First-principles data

crystal, symmetry, system, theory, remark, net magnetic moment [μB per atom]
titanium iron nitride Ti₇FeN₂, "Fm3̄m, cubic", -, DFT-PBEsol, not the ground state, 0.17
CoNi2Pd, P4/mmm, +1% biaxial strain in the (001) plane, WC, -, 0.85
alpha-nickel(II) molybdate, -, (100)-plane biaxial strain: +1.6%, PBEsol+SOC, -, 0.33
calcium nickel oxide CaNiO₂, "P4/mmm, tetragonal", -, SCAN, -, 0.13